Simulation summary

Task: estimate the rev-vdW-DF2 result for the dissociation of adsorbed Al(CH<sub>3</sub>)<sub>3</sub> into adsorbed Al(CH<sub>3</sub>)<sub>2</sub> and CH<sub>3</sub> on Al-terminated RuAl(100) with 13.0 preadsorbed F atoms per nm² (lateral cell area: 1.07 nm²) (remark: the surface itself rearranges; the layer rearranges into a higher form than its reference, and a lower one may exist; an earlier saddle may be higher).
Answer: Al-C bond length in the transition state (breaking bond) 3.19 angstrom, abs(ν<sub>imag</sub>) at the TS, rigid slab 44 1/cm, net Bader charge of the adsorbate at the transition state 0.25 e and ZPVE correction to the forward barrier height 0.00 eV